Q: What does r2SCAN+rVV10 give for a (0 0 1)-oriented surface of RbGdPdO3 (rubidium gadolinium palladium oxide) (C2/m)?
A: The valence band maximum below the vacuum level is 2.01 eV.

Q: What does r2SCAN give for Ag2GeSeS2(1 0 0) (Cmc21)?
A: The valence band maximum below the vacuum level is 5.73 eV.

Q: What does r2SCAN+rVV10 give for the (110) surface of double perovskite Ba2MgWO6 (Fm-3m)?
A: The valence band maximum below the vacuum level is 5.78 eV.

Q: What does r2SCAN give for HfTiSi4O12(1 0 0) (C2)?
A: The valence band maximum below the vacuum level is 8.43 eV.

Q: What does r2SCAN give for orthorhombic ruthenium ditelluride(1 0 1)?
A: The valence band maximum below the vacuum level is 4.82 eV.

Task: estimate the r2SCAN result for a (1 3 1)-oriented surface of Sr5P8 (strontium phosphide) (C2/m).
Answer: valence band maximum below the vacuum level 3.92 eV

Q: What does r2SCAN+rVV10 give for the (001) surface of CuCrP2Te6 (C2)?
A: The valence band maximum below the vacuum level is 4.90 eV.

Q: What does r2SCAN+rVV10 give for a (1 0 0)-oriented surface of K3BiTe3 (potassium bismuth telluride) (P213)?
A: The valence band maximum below the vacuum level is 4.41 eV.

Q: What does r2SCAN+rVV10 give for Cu4SiP8(1 0 0) (I41/a)?
A: The valence band maximum below the vacuum level is 4.83 eV.

Task: estimate the r2SCAN result for β-aluminum trifluoride(1 1 0).
Answer: valence band maximum below the vacuum level 10.54 eV

Q: What does r2SCAN+rVV10 give for the (100) surface of SnTe (Pnma)?
A: The valence band maximum below the vacuum level is 4.32 eV.

Q: What does r2SCAN give for a (0 0 1)-oriented surface of Tl2ZrTe3 (thallium zirconium telluride) (P21/m)?
A: The valence band maximum below the vacuum level is 3.99 eV.